Within r2SCAN meta-GGA, an O atom (bonded to 2 Ga and 1 Zn at 1.84 to 1.89 Å) in underdense amorphous InGaZnO₄ of density 5.53 g/cm³ (defect-free, quenched sample 7) (remark: such values missed their lab check; a learned potential made the glass) is found to have a C_Q(¹⁷O) of 5.30 MHz and an EFG asymmetry parameter η of 0.14.